We ran LDA on RbC8 (Fddd) (at 8 GPa) (remark: doubtful) and found that its density of states within about 0.4 eV of the Fermi energy is 0.171 states/eV per atom.
We ran PW91 on TaGe₂ (Pnma, no. 62) and found that its density of states within about 0.4 eV of the Fermi energy is 0.465 states/eV per atom.
We ran r²SCAN on GaPtRe₂ (Pmmm, no. 47) and found that its density of states within about 0.4 eV of the Fermi energy is 0.740 states/eV per atom.
When Sn₂Si₄C₃Ge₃ (Cm, no. 8) (+2.4% isotropic strain within the (010) plane) is calculated with r²SCAN, the density of states within about 0.4 eV of the Fermi energy is 0.174 states/eV per atom, the energy difference ΔE with respect to the unstrained lattice is 14.49 meV atom⁻¹ and the average in-plane normal stress (+ tensile, − compressive) is 5.622 GPa.
We ran LDA on MoPtSe₃Te (P3m1, no. 156) and found that its density of states within about 0.4 eV of the Fermi energy is 0.337 states/eV per atom.
When AlGa₅N₃Sb₃ (R3, no. 146) is calculated with GGA-PBEsol, the density of states within about 0.4 eV of the Fermi energy is 0.363 states/eV per atom.
We ran r²SCAN on NbTiSi₄ (Pmma, no. 51) (-3% isotropic strain within the (001) plane) and found that its density of states within about 0.4 eV of the Fermi energy is 0.326 states/eV per atom, its energy difference ΔE with respect to the unstrained lattice is 34.38 meV atom⁻¹ and its average in-plane normal stress (+ tensile, − compressive) is -12.87 GPa.
When Sn₂WZrS₈ (C2/m, no. 12) (+1.12% shear, axes [010] and [001]) is calculated with r²SCAN, the density of states within about 0.4 eV of the Fermi energy is 0.357 states/eV per atom, the energy difference ΔE with respect to the unstrained lattice is 0.163 meV atom⁻¹ and the shearing stress (τ) is 0.200 GPa.
We ran LDA on Fe₃MnGe₈ (C222, no. 21) (-2% uniaxial deformation along [010]) and found that its density of states within about 0.4 eV of the Fermi energy is 0.610 states/eV per atom, its spin polarisation near the Fermi level is -22.36 %, its maximum local spin moment is 1.104 μB, its energy difference ΔE with respect to the unstrained lattice is 4.447 meV atom⁻¹ and its uniaxial tensile stress (negative in compression) is -5.278 GPa.
We ran GGA-PBE on Ti3NbSi8 (Cm) and found that its density of states within about 0.4 eV of the Fermi energy is 0.352 states/eV per atom.
When Sc₅YN₆ (P-3m1, no. 164) (+2.4% isotropic strain within the (0001) plane) is calculated with GGA-PBE, the density of states within about 0.4 eV of the Fermi energy is 0.037 states/eV per atom.
We ran GGA-PBE on IrNi7Si8 (Cm) (at 4 GPa) and found that its density of states within about 0.4 eV of the Fermi energy is 0.259 states/eV per atom.